formula, symmetry, system, functional, number of unpaired spins in the +1 charge state (4f electrons not counted), number of unpaired spins in the 0 charge state (4f electrons not counted), number of unpaired spins in the -1 charge state (4f electrons not counted)
Dy2O3, Ia-3, "Ba on Dy's site, on the 8a site with 6 O neighbours at a mean 2.28 Å", DFT (r2SCAN), 0.0, 1, 0.0